We ran PET-OMAD-S (machine-learned potential) on Sr3ZrTi2O9 [P4/mmm] (+3% biaxial strain in the (001) plane, other dimensions held) and found that its strain energy is 26.86 meV/atom and its mean in-plane stress σ_∥ (positive = tensile) is 10.54 GPa. We ran Stillinger-Weber (force field) on zinc-blende CdS [F-43m] (+2% uniaxial strain along [001]) and found that its strain energy is 2.720 meV/atom and its tension-positive uniaxial stress is 1.762 GPa. We ran PBEsol+D3(BJ) on B1 LiH (-1.6% uniaxial strain along [111]) and found that its strain energy is 0.677 meV/atom and its tension-positive uniaxial stress is -1.794 GPa. When β-Y2Si2O7 (+1.5% biaxial strain in the (100) plane, other dimensions held) is calculated with PET-OMat-S (machine-learned potential), the strain energy is 5.322 meV/atom and the mean in-plane stress σ_∥ (positive = tensile) is 4.147 GPa. When MnTiO4 [Cmmm] (+0.8% biaxial strain in the (100) plane) is calculated with CHGNet 0.3.0 (machine-learned potential), the strain energy is 1.410 meV/atom and the mean in-plane stress σ_∥ (positive = tensile) is 2.634 GPa. When CsCl-type MoTa (+1% biaxial strain in the (111) plane) is calculated with EAM (force field), the strain energy is 3.836 meV/atom and the mean in-plane stress σ_∥ (positive = tensile) is 3.664 GPa. We ran PET-OMAD-S (machine-learned potential) on trigonal In9ScLu2 [P-3m1, no. 164] (-0.8% biaxial strain in the (11-20) plane) and found that its strain energy is 0.841 meV/atom and its mean in-plane stress σ_∥ (positive = tensile) is -0.758 GPa. When orthorhombic MoWGe2Si2 [Amm2, no. 38] (+3% biaxial strain in the (001) plane) is calculated with GGA-PBE, the strain energy is 32.28 meV/atom and the mean in-plane stress σ_∥ (positive = tensile) is 11.28 GPa. When rhombohedral AlGa2ScO6 [R3, no. 146] (-1.5% biaxial strain in the (0001) plane) is calculated with MACE-MPA-0 (machine-learned potential), the strain energy is 6.038 meV/atom and the mean in-plane stress σ_∥ (positive = tensile) is -6.555 GPa. When Mo2S2SeTe [P3m1] (-1% uniaxial strain along [0001]) is calculated with PBE+D2, the strain energy is 0.220 meV/atom and the tension-positive uniaxial stress is -0.633 GPa. When hexagonal MnTe [P6_3/mmc, no. 194] (-1.5% biaxial strain in the (0001) plane, other dimensions held) is calculated with CHGNet 0.3.0 (machine-learned potential), the strain energy is 4.151 meV/atom and the mean in-plane stress σ_∥ (positive = tensile) is -2.302 GPa. When tetragonal Ga2AgLiS4 [I-42m, no. 121] (+2.4% biaxial strain in the (001) plane, other dimensions held) is calculated with PET-OMat-S+D3(BJ) (machine-learned potential), the strain energy is 9.174 meV/atom and the mean in-plane stress σ_∥ (positive = tensile) is 2.896 GPa. When Zr2GeSiS2 [P-4m2] (+1.6% biaxial strain in the (001) plane) is calculated with LAK, the strain energy is 7.214 meV/atom and the mean in-plane stress σ_∥ (positive = tensile) is 4.020 GPa. We ran PET-OMat-S (machine-learned potential) on a sheet of VSn2PtS8 (-1.6% biaxial strain in its plane) and found that its strain energy is 5.123 meV/atom and its average in-plane stress σ_2D (+ tensile, − compressive) is -1.413 N/m. We ran SevenNet-l3i5 (machine-learned potential) on BaSr2Ru3O9 [Cmmm] (-4.5% biaxial strain in the (100) plane, other dimensions held) and found that its strain energy is 63.92 meV/atom and its mean in-plane stress σ_∥ (positive = tensile) is -19.01 GPa. We ran PET-OMat-S (machine-learned potential) on monoclinic Ti2WNbO8 [Pm, no. 6] (-1% biaxial strain in the (001) plane) and found that its strain energy is 1.736 meV/atom and its mean in-plane stress σ_∥ (positive = tensile) is -2.295 GPa.